formula, case, theory, remark, shortest Ru-Ru bond distance [Å], Ru-Ru bond length (max) [Å], length of the Ru-S bond to the adsorbed species [Å]
bare Ru(0001) surface, "surface Ru atom (bonded to 9 Ru, and to S of the adsorbate; level with the adsorbate-free surface's top heavy atom; one of 2 alike) beside reacted SOCl2 (split into OS (on Ru) and 2 × Cl (on Ru)), coverage 0.99 × 10¹⁴ cm⁻²", r2SCAN+rVV10, other products may be lower, 2.62, 2.74, 2.31